Relaxed structures from a DFT study of Ruddlesden-Popper Sr4Ti3O10 with 1 Ca for Sr in 2 formula units; stress-free

They can include metastable forms, forms that only their symmetry keeps from distorting, and reference structures, such as a clean host or a free molecule. Many lattices were held, and may come from another functional. Learned potentials proposed many of the starting structures, and made any amorphous part.

A crystal, started in the Ruddlesden–Popper n = 3 structure (1 Ca, 20 O, 7 Sr and 6 Ti atoms), relaxed in PBEsol with the lattice free:
34
Lattice="3.8872 3.8818 0.0082 3.8929 -3.8875 0.0048 -1.9672 -1.9471 -13.8934" pbc="T T T"
O 0.018 -1.85 -13.854
O 2.06 -0.005 -13.769
O 2.009 -2.055 -11.957
Sr 0.016 0 -11.981
Sr 3.915 -0.005 -11.97
O 5.795 -1.846 -11.946
O 0.008 -1.96 -10.07
O 1.944 -0.003 -10.087
Ti 1.961 -1.95 -9.986
O 3.905 -1.941 -9.955
Ti 1.962 1.943 -9.956
O 1.968 -3.895 -9.933
Sr 0.03 -0.013 -8.249
Sr 3.886 0.001 -8.243
O 1.889 -1.884 -8.063
O 2.016 1.873 -7.992
O 3.961 -3.664 -5.837
O 4.047 -0.21 -5.838
Sr 1.965 -1.965 -5.649
Ca 5.667 -1.967 -5.594
O 3.754 1.944 -4.104
Ti 3.865 -3.908 -3.931
O 1.974 -0.096 -3.937
Ti 3.867 -0.014 -3.936
O 5.863 0.111 -3.838
O 4.022 -1.937 -3.744
O 0.089 -0.15 -1.96
O 3.887 0.158 -1.952
Sr 1.97 -1.949 -1.916
Sr 1.958 1.933 -1.927
O 3.84 -1.942 -0.134
O 5.875 -0.096 -0.052
Ti 0.027 -0.009 -0.005
Ti 3.918 0.002 -0.014

A crystal, started in the Ruddlesden–Popper n = 3 structure (1 Ca, 20 O, 7 Sr and 6 Ti atoms), relaxed in r2SCAN+rVV10 with the lattice free:
34
Lattice="3.8907 3.8872 0.0051 3.8935 -3.89 0.004 -1.9617 -1.9455 -13.9401" pbc="T T T"
O 0.022 -1.884 -13.921
O 2.031 -0.002 -13.85
O 1.996 -2.022 -12.001
O 5.825 -1.874 -11.99
Sr 0.017 0.001 -12.024
Sr 3.915 -0.002 -12.017
O 0.013 -1.953 -10.09
O 1.956 0.001 -10.103
O 1.969 -3.895 -9.999
Ti 1.962 -1.948 -10.026
O 3.913 -1.942 -10.015
Ti 1.965 1.947 -10.001
Sr 0.024 -0.005 -8.275
Sr 3.897 0.001 -8.271
O 1.919 -1.907 -8.098
O 2.005 1.905 -8.024
O 3.97 -3.71 -5.854
O 4.02 -0.18 -5.855
Sr 1.967 -1.953 -5.671
Ca 5.701 -1.952 -5.615
O 3.786 1.944 -4.077
Ti 3.879 -3.898 -3.942
O 1.977 -0.075 -3.931
Ti 3.879 -0.002 -3.946
O 5.868 0.082 -3.874
O 4.005 -1.943 -3.785
O 0.068 -0.12 -1.963
O 3.906 0.121 -1.958
Sr 1.975 -1.946 -1.924
Sr 1.964 1.942 -1.936
O 3.869 -1.945 -0.104
O 5.876 -0.063 -0.034
Ti 0.028 -0.006 -0.007
Ti 3.921 0.005 -0.014

A crystal, started in the Ruddlesden–Popper n = 3 structure (1 Ca, 20 O, 7 Sr and 6 Ti atoms), relaxed in LDA with the lattice free:
34
Lattice="3.8499 3.8437 0.0089 3.8573 -3.8511 0.0052 -1.9504 -1.9285 -13.7622" pbc="T T T"
O 0.015 -1.817 -13.721
O 2.055 -0.007 -13.627
Sr 0.019 0.002 -11.865
Sr 3.882 -0.003 -11.853
O 1.991 -2.048 -11.843
O 5.735 -1.822 -11.829
O 0.008 -1.942 -9.979
O 1.925 -0.003 -9.999
Ti 1.944 -1.932 -9.892
O 3.869 -1.922 -9.858
Ti 1.943 1.924 -9.86
O 1.951 -3.858 -9.832
Sr 0.03 -0.013 -8.169
Sr 3.849 0.001 -8.162
O 1.866 -1.862 -7.981
O 1.999 1.85 -7.907
O 3.923 -3.621 -5.786
O 4.01 -0.223 -5.786
Sr 1.948 -1.946 -5.596
Ca 5.614 -1.948 -5.543
O 3.702 1.921 -4.078
O 1.947 -0.103 -3.898
Ti -0.023 -0.017 -3.898
Ti 3.835 -0.01 -3.899
O 5.8 0.11 -3.797
O 3.978 -1.923 -3.699
Sr 1.954 -1.929 -1.901
O 0.087 -0.163 -1.942
O 3.846 0.165 -1.936
Sr 1.94 1.916 -1.913
O 3.786 -1.926 -0.143
O 5.818 -0.116 -0.054
Ti 0.033 -0.005 -0.006
Ti 3.888 0.004 -0.014
